oxygen interstitial defect in a-Ga-Zn-O, Ga/Zn = 5/1, charge -2, as an oxide ion, with O bonded to Ga at 1.84 Å, Ga at 1.86 Å, Zn at 1.97 Å by r²SCAN (remark: a learned potential made the glass) -> highest local vibrational mode frequency of the defect (harmonic, frozen host) 678 cm⁻¹, Bader charge q_Bader of that O -1.31 e